- Mo7Ni (#229), substitutional Co on the Ni site, on 1 of 4 sublattice sites: TM (remark: doubtful) net spin magnetic moment per cell 2.179 μ_B
- Ga2PAs (Pm), Sn substituting for P (site 1 of 4), 1 in 8: HSE06 (remark: doubtful) net spin magnetic moment per cell 0.000 μ_B, largest on-site spin moment 0.000 μ_B
- CuC4N2H4Cl2, neutral Cl vacancy in a sheet, supercell size: 26 atoms: TASK net spin magnetic moment per cell 1 μ_B, largest on-site spin moment 0.353 μ_B
- AgCu2PS4 (#31), substitutional Mn on the Ag site, on 1 of 4 sublattice sites: BEEF-vdW net spin magnetic moment per cell 4 μ_B, largest on-site spin moment 3.796 μ_B
- K2SrCr2O8 (R-3m), neutral Sr vacancy, 52-atom cell: GAM net spin magnetic moment per cell 2 μ_B, largest on-site spin moment 0.151 μ_B
- reidite (ZrSiO4), substitutional K on the Zr site, on 1 of 4 sublattice sites: PBEsol net spin magnetic moment per cell 3 μ_B, largest on-site spin moment 0.328 μ_B
- Zn4P6N12O (I-43m), Sb substituting for Zn, 1 in 8: r2SCAN+D3(BJ)-ATM net spin magnetic moment per cell 1 μ_B, largest on-site spin moment 0.211 μ_B
- CrVP2O8F2 (#2), neutral native Cr interstitial, supercell size: 28 atoms: r²SCAN net spin magnetic moment per cell 12 μ_B, largest on-site spin moment 2.904 μ_B
- ordered Ba0.75Ca0.25Te (#13), neutral Ba vacancy (site 2 of 3), supercell size: 32 atoms: r2SCAN+D4 (remark: doubtful: the moment doesn't fit the electron count, so bands are partly filled on this k-mesh) net spin magnetic moment per cell 1.518 μ_B, largest on-site spin moment 0.176 μ_B
- Ca4NiO6 (#167), substitutional Co on the Ni site, on 1 of 4 sublattice sites: PBEsol net spin magnetic moment per cell 1 μ_B, largest on-site spin moment 0.741 μ_B
- ZrSn2S6 (P-31m), As substituting for S, 1 in 18: rVV10 (remark: doubtful) net spin magnetic moment per cell 0.333 μ_B, largest on-site spin moment 0.121 μ_B
- TeO3, N substituting for O in a sheet, 1 in 24: PBEsol net spin magnetic moment per cell 1 μ_B, largest on-site spin moment 0.769 μ_B
- Na2LiIrCl6 (#146), neutral native Na interstitial, supercell size: 40 atoms: PBEsol net spin magnetic moment per cell 1 μ_B, largest on-site spin moment 0.194 μ_B
- Cd5ZnS3Te3 (#8), neutral native Cd interstitial, supercell size: 36 atoms: SCAN+rVV10 (remark: doubtful) net spin magnetic moment per cell 0.248 μ_B, largest on-site spin moment 0.049 μ_B
- FeWO4Cl (P4/nmm), neutral W vacancy, 28-atom cell: TASK (remark: not the ground state) net spin magnetic moment per cell 14 μ_B, largest on-site spin moment 3.090 μ_B
- LaInF6 (#225), substitutional O on the F site, on 1 of 24 sublattice sites: DD-r2SCANH net spin magnetic moment per cell 1 μ_B, largest on-site spin moment 1.002 μ_B
- MgIn2HfO6 (#146), neutral In-on-Hf antisite defect, supercell size: 40 atoms: r²SCAN net spin magnetic moment per cell 1 μ_B, largest on-site spin moment 0.128 μ_B
- TiGaF5 (#15), neutral Ga vacancy, supercell size: 28 atoms: LDA net spin magnetic moment per cell 1 μ_B, largest on-site spin moment 0.153 μ_B
- Ba2CrNbO6 (#225), neutral O vacancy, supercell size: 40 atoms: r²SCAN (remark: not the ground state) net spin magnetic moment per cell 12 μ_B, largest on-site spin moment 2.919 μ_B
- Ta2WVS8 (P3m1), As substituting for S (site 6 of 8), 1 in 24: HISS net spin magnetic moment per cell 8.858 μ_B, largest on-site spin moment 1.202 μ_B
- K2H6CoP2O8 (#12), substitutional N on the O site (2-fold site), on 1 of 16 sublattice sites: r2SCAN+rVV10 net spin magnetic moment per cell 5 μ_B, largest on-site spin moment 2.659 μ_B
- NaNbS6 (#9), substitutional Cl on the S site (site 1 of 6), on 1 of 24 sublattice sites: PBEsol net spin magnetic moment per cell 1 μ_B, largest on-site spin moment 0.339 μ_B
- Fe3Al2Si3 (#2), substitutional Se on the Si site (11-fold site), on 1 of 12 sublattice sites: PBEsol+SOC net spin magnetic moment per cell 1.999 μ_B, largest on-site spin moment 0.430 μ_B, maximum absolute local orbital moment 0.007 μ_B
- ordered In0.25Al0.75As0.75Sb0.25 (#6), neutral As vacancy (next to 4 Al), supercell size: 32 atoms: PBEsol (remark: doubtful: the moment doesn't fit the electron count, so bands are partly filled on this k-mesh) net spin magnetic moment per cell 0.558 μ_B, largest on-site spin moment 0.059 μ_B